DFT results

gas-phase dissociative ionization e⁻ + ZnEt(NCO) → Zn(NCO) + C2H5⁺ + 2 e⁻
functional: B2GP-PLYP-D3(BJ)//ωB97X-D3(BJ)
remark: not checked against measurements
thermochemical onset at 0 K: 11.10 eV

gas-phase electron-impact dissociative ionization e + CHBr → CBr⁺ + H + 2e
functional: PBE0-D3(BJ)//ωB97X-D3(BJ)
remark: a ground state's spin is unsure
thermochemical onset at 0 K: 12.21 eV